DFT results

Compound  Space group  System  measured  Theory  Remark  Result
rhombohedral BiFe2O6Ti  R3, rhombohedral  +0.8% uniaxial strain parallel to [1-100]  -  GGA-PBEsol  not the ground state  DOS near E_F (about ±0.2 eV) 0.572 states/eV per atom; spin polarisation near the Fermi level -99.29 %; maximum local spin moment 3.494 Bohr magnetons; strain energy 0.328 meV atom⁻¹; uniaxial stress (+ tensile, − compressive) 1.200 GPa
monoclinic yttrium orthotantalate  P21, monoclinic  (010) in-plane biaxial strain of -0.5%  unstrained YTaO4 (phase not stated): density = 7.5 g/cm³ (Nb-activated phosphor)  GGA-PBE  -  cell parameter a 5.174 Å; lattice parameter b 5.240 Å; c-axis lattice parameter 5.400 Å; theoretical density 7.645 g/cm^3; average nearest-neighbor distance 2.046 Å; shortest center-to-vertex distance in the Ta coordination polyhedron 1.969 Å
2H-metallic silver  -  relaxed from hcp  -  DFT-LDA  -  DOS near E_F (about ±0.2 eV) 0.284 states/eV per atom; average Fermi velocity 13.42 10⁵ m/s
orthorhombic MnO4V  Cmmm, orthorhombic  (001) in-plane biaxial strain of -1%  -  GGA-PBE  -  cell parameter a 6.291 Å; lattice parameter b 6.372 Å; c-axis lattice parameter 2.885 Å; theoretical density 4.878 g/cm^3; average nearest-neighbor distance 1.907 Å; shortest center-to-vertex distance in the V coordination polyhedron 1.903 Å
Ta3NbSi4  Pmmm  -  -  PET-OMat-S (machine-learned potential)  without LO-TO splitting  highest phonon wavenumber at q = 0 (without LO–TO splitting) 372 1/cm
tetragonal BPd5  I4/mmm, tetragonal  -2.4% uniaxial strain parallel to [110]  -  GGA-PBE  -  cell parameter a 3.071 Å; c-axis lattice parameter 18.04 Å; theoretical density 10.60 g/cm^3; average nearest-neighbor distance 2.260 Å; shortest center-to-vertex distance in the B coordination polyhedron 1.990 Å; maximum first-shell bond length around boron 2.195 Å
orthorhombic AsIPbSr  Pmm2, orthorhombic  -  -  HSE  -  computed E_g (direct) 1.680 eV
cubic C7Ge  P-43m, cubic  biaxially strained by +1% in the (001) plane, cell otherwise fixed  -  GFN1-xTB (tight binding)  -  hole effective mass (harmonic mean over directions) 0.466 mₑ; strain energy 4.015 meV atom⁻¹; ⟨σ_∥⟩ (tension positive) 8.842 GPa